| formula | symmetry | case | theory | remark | result |
|---|---|---|---|---|---|
| bare W(110) | - | Si atom (in Cl2HSi; bonded to H and 2 Cl, and to 4 W of the surface) of reacted SiHCl3 (split into Cl2HSi (on W) and Cl (on W)), coverage 0.88 per nm² | r2SCAN on r2SCAN+rVV10 geometries | other products may be lower | ground-state Bader charge of Si 1.35 e; net Bader charge of the core-ionized silicon atom, core-hole charge included 0.44 e; increase in the adsorbate's Bader electron population with the core hole (an overestimate of the charge transfer) 1.19 |
| zinc-blende SiGe | F-43m | Y on Si's site, an ordered alloy, charge -1, atom: Si with 4 Ge at 2.41 to 2.43 Å and 1 Y at 3.26 Å, 2.4 Å from the defect | r²SCAN | leaves out electrons in basins with no nucleus | ground-state Bader charge of Si 0.10 e; Bader charge difference Δq of Si (defective minus pristine crystal) -0.25 e |
| 4H-SiC | P63mc | O on C's site next to interstitial O, 4H polytype, charge +2, on the C site with 4 Si at 1.88 to 1.90 Å, atom: Si with 2 O at 1.60 to 1.83 Å and 2 C at 1.80 Å, 1.6 Å from the defect | r²SCAN | - | ground-state Bader charge of Si 2.91 e; Bader charge difference Δq of Si (defective minus pristine crystal) 0.18 e |
| clean cubic TaN(100) in a distorted geometry | - | Si atom (in C3H10NSi; bonded to N and 3 C) of reacted SiMe3(NHSiMe3) (split into C3H10NSi (on Ta) and C3H9Si (on Ta)), adsorbed at a surface density of 0.65 × 10¹⁴ per cm² | r2SCAN on r2SCAN+rVV10 geometries | the thin slab distorts; the surface is metastable, as it has a lower form; other products may be lower | ground-state Bader charge of Si 2.88 e; net Bader charge of the core-ionized silicon atom, core-hole charge included 2.21 e; increase in the adsorbate's Bader electron population with the core hole (an overestimate of the charge transfer) 0.45 |
| alpha-quartz SiO2 | P3_221 | defect pair of the oxygen self-interstitial and the oxygen self-interstitial, charge -2, atom: Si with 5 O at 1.67 to 1.76 Å, 1.5 Å from the defect | r²SCAN | - | ground-state Bader charge of Si 3.24 e; Bader charge difference Δq of Si (defective minus pristine crystal) 0.01 e |
| amorphous HfO2 surface at a coverage of 6.7 OH per nm² | - | Si atom (bonded to 4 O, and to O of the surface) of intact adsorbed Si(OEt)4, adsorbed at a surface density of 0.84 × 10¹⁴ per cm² | r2SCAN on r2SCAN+rVV10 geometries | one small patch, and a learned potential made the glass; a bond of the surface opens | ground-state Bader charge of Si 3.21 e; net Bader charge of the core-ionized silicon atom, core-hole charge included 3.35 e; increase in the adsorbate's Bader electron population with the core hole (an overestimate of the charge transfer) 0.23 |
| β-Si3N4 | P63/m | Sb on N's site, charge 0, on the N site with 3 Si at 1.73 to 1.74 Å, atom: Si with 3 N at 1.73 to 1.76 Å and 1 Sb at 2.38 Å, 1.9 Å from the defect | r²SCAN | leaves out electrons in basins with no nucleus | ground-state Bader charge of Si 2.39 e; Bader charge difference Δq of Si (defective minus pristine crystal) -0.69 e |
| bare (100)-oriented silicon surface with asymmetric dimers in a primitive (2×2) pattern | - | surface Si atom (bonded to 3 Si, and to N of the adsorbate; 0.3 Å below the adsorbate-free surface's top heavy atom; one of 2 alike) beside reacted N2H4 (split into 2 × NH2 (on Si)), adsorbed at a surface density of 0.85 × 10¹⁴ per cm² | r2SCAN on r2SCAN+rVV10 geometries | other products may be lower | ground-state Bader charge of Si 0.95 e; net Bader charge of the core-ionized silicon atom, core-hole charge included -0.31 e; full span of initial-state Si 2p3/2 XPS shifts within the set of like atoms (highest − lowest) 0.18 eV |
| bare amorphous InGaZnO4 | - | Si atom (in C6H16NSi; bonded to 2 H and N, and to O of the surface) of reacted SiH3(NiPr2) (split into C6H16NSi (on Ga and O) and H (on Zn)), coverage 0.86 per nm² | r2SCAN on r2SCAN+rVV10 geometries | one small patch, and a learned potential made the glass; other products may be lower | ground-state Bader charge of Si 2.87 e; net Bader charge of the core-ionized silicon atom, core-hole charge included 2.46 e; increase in the adsorbate's Bader electron population with the core hole (an overestimate of the charge transfer) 0.32 |
| Ir(111), with a quarter layer of O in fcc hollows (2×2) | - | Si atom (in HISi; bonded to H and I, and to O and Ir of the surface) of reacted SiH2I2 (split into HISi (on Ir and O), OH (with O from the slab, with no bond to the surface) and I (on Ir)), coverage 0.98 per nm² | r2SCAN on r2SCAN+rVV10 geometries | other products may be lower | ground-state Bader charge of Si 2.36 e; net Bader charge of the core-ionized silicon atom, core-hole charge included 1.43 e; increase in the adsorbate's Bader electron population with the core hole (an overestimate of the charge transfer) 1.43 |
| pair of (001) TiN electrodes separated by amorphous HfO2 and amorphous SiO2 (stack enriched in O by 1.7 atoms/nm²) | - | Si atom (bonded to 4 O at 1.61 to 1.63 Å; 3.5 Å into the amorphous SiO2 from the electrode's outer plane) in a stack | r²SCAN | one small model of the interface | ground-state Bader charge of Si 3.35 e; number of electrons gained by the core-ionized atom in bands within ~1 eV of EF 0.00 |
| bare TiN(100) | - | Si atom (bonded to O and 3 C) of intact adsorbed SiMe3(OMe), coverage 0.86 per nm² | r2SCAN on r2SCAN+rVV10 geometries | the hole is probably overscreened in this small cell | net Bader charge of the core-ionized silicon atom, core-hole charge included 2.16 e; increase in the adsorbate's Bader electron population with the core hole (an overestimate of the charge transfer) 0.58 |